Computed values

formula  symmetry  case  theory  result
Ti₂VC  P6₃/mmc  -  PET-OMat-S (machine-learned potential)  C44 33.50 GPa; Poisson's ratio νH in the Hill approximation 0.311; aggregate compressional wave velocity VP 6.712 km s⁻¹; transverse acoustic velocity vT in polycrystalline form 3.514 km s⁻¹; elastic-constant Debye temperature TD 492.8 K
Fr₂AsCl₅  I4mm  V(Fr)⁰ center, 32-atom cell  HISS  calculated maximum gap around the Fermi energy 4.005 eV; calculated energy gap between occupied and unoccupied states 0.000 eV; net spin magnetisation per cell 1 Bohr magnetons; largest atomic spin magnetic moment 0.102 Bohr magnetons
Cd₄HgS₄Te  Imm2  (100) surface plane, 4.2 Å film  vdW-DF-cx  VBM depth below vacuum 5.2 eV
Ba₂Pt₆GaGe  R3̄m  Rb(Ba) center, 1 in 6  r2SCAN  lattice parameter a 6.731 Å; c-axis lattice parameter 16.71 Å; average distance from the dopant site to its 13 nearest neighbors 3.543 Å; relative change in volume per atom 0.011 %